Simulation summary

r2SCAN+rVV10 run on alpha-cristobalite SiO2 (101) surface carrying 4.9 × 10¹⁴ single silanols/cm², band of the Hf-O stretch of OH bonded to Hf (mixed with the bend of OH bonded to Hf; the 3rd highest in wavenumber of 3 such; 2 modes per cell) at the reacting site before the step Hf-O-H* + TiCl4 → Hf-O-TiCl3* + HCl (earlier: HfCl4 binds at O-H and loses Cl as HCl, then H2O replaces the grafted group's Cl with OH, releasing HCl (three times)), supercell cross-section 1.6 nm² (remark: such values missed their lab check in r2SCAN+rVV10) finished: intensity-weighted ⟨ν̃_harm⟩ = 546 cm-1, harmonic frequency of the deuterated isotopologue (D replacing H) = 495 cm-1